DFT results

Compound  System  Theory  Electronic density of states near the Fermi level (within about 0.2 eV) [states/eV per atom]
TiN  (001) slab, 8.5-Å-thick slab  DFT-PBE  0.535
ZnPd  film, in (101) orientation,, thickness ~9 Å, Hg replacing the outermost Zn atoms  RPBE  0.300